| crystal | space group | system | functional | remark | result | measured |
|---|---|---|---|---|---|---|
| Mg4VO5 | I4/m, no. 87 | - | hybrid DFT (HSE06) | - | volume 9.4 Å³/atom | - |
| chalcopyrite Ga2SbAs | - | - | the study of doping limits (r2SCAN+rVV10, against HSE06's band edges) | - | p-type doping limit above the valence-band top -0.86 eV; n-type doping limit below the conduction-band bottom -0.18 eV | - |
| BaHf2SnS6 | Pmc2_1, no. 26 | - | r2SCAN+rVV10 | - | net magnetic moment 0.00 μB/atom | - |
| CoGa2 | P4/mmm, no. 123 | - | r2SCAN, from the Fermi surface | - | mean plasma frequency 5.90 eV | - |
| Pd3As | I-4, no. 82 | - | B3LYP | - | density 10.13 g/cm³; energy above competing phases 10 meV/atom | density 10.88 g/cm³ (tetragonal, synthetic) |
| ScFeOs2Al2 | P-3m1, no. 164 | (11-20)-oriented surface | DFT (r2SCAN) | - | surface energy 2.12 J/m2 | - |
| Sc2Ti8C9 | C2/m, no. 12 | - | DFT (r2SCAN) | - | bulk modulus 205 GPa | - |
| Zn2(NH2)F3 | Pmn21 | (101) surface | DFT (r2SCAN) | - | surface energy 0.30 J/m2 | - |
| CH4S6 | R3, no. 146 | - | r2SCAN+rVV10 | - | shear modulus 9 GPa; Young's modulus 23 GPa | - |
| Ca3WO6 | R3, no. 146 | (11-20)-oriented surface, against: GaN | G0W0@r2SCAN, with the vacuum from r2SCAN | about 0.4 eV less on a face of like energy | ionisation energy by G0W0 7.83 eV; electron affinity by G0W0 2.17 eV | - |
| Co2GeSe | Pmn2_1, no. 31 | - | r2SCAN+rVV10 | - | volume 13.6 Å³/atom | - |
| alpha-ZnP2 | - | carriers: holes | hybrid DFT (HSE06) | - | least vertical distance from the holes' band to the next, near its edge, in HSE06 0.00 eV | - |
| BaZnS2 | C2/c | - | hybrid DFT (HSE06) | - | theoretical least direct gap 3.58 eV; theoretical band gap with spin-orbit coupling 3.37 eV | - |
| CsK2Sc9Te12 | C2/m, no. 12 | - | r2SCAN+rVV10 | - | bulk modulus 47 GPa | - |
| MgZn2In3Al4SnSbN12 | P1, no. 1 | - | DFT (r2SCAN) | - | bulk modulus 163 GPa | - |
| ZnSc2Se4 | Fd-3m, no. 227 | temperature: 300, carriers: electrons, doping: 19 | phonons at Γ and the response to a field (r2SCAN+rVV10) | - | static permittivity, as AMSET was given it 16.3; polar phonon's effective energy 33 meV | - |